compound  case  method  remark  result
aqueous equilibrium [HfF3(OH)(H2O)2] + HF + H2O ⇌ [HfF4(H2O)4]  -  PBE0-D3(BJ)/SMD//B3LYP-D4 with no outer waters  not checked against measurements, and ωB97M-V/SMD's mean absolute error on binding constants is 9.3 log units  decadic logarithm of K<sub>eq</sub> at 25 °C 3.1
[Hf(C<sub>2</sub>H<sub>3</sub>O<sub>2</sub>)(OH)<sub>5</sub>]²⁻(aq) + C<sub>2</sub>H<sub>4</sub>O<sub>2</sub>(aq) ⇌ [Hf(C<sub>2</sub>H<sub>3</sub>O<sub>2</sub>)<sub>2</sub>(OH)<sub>4</sub>]²⁻(aq) + H<sub>2</sub>O  ligand, in any protonation state: acetate  ωB97M-V/SMD//B3LYP-D4 with 12 explicit outer waters  not checked against measurements, and ωB97M-V/SMD's mean absolute error on binding constants is 2.5 log units  decadic logarithm of K<sub>eq</sub> at 25 °C 4.8; standard reaction free energy ΔG° at 25 °C -27.5 kJ mol⁻¹